## TiCo2Ga in Fm-3m
PBEsol+DMFT results
largest local d moment surviving at long times in the paramagnet: 0.357 μB
largest unscreened (instantaneous) d-shell local moment: 1.576 μB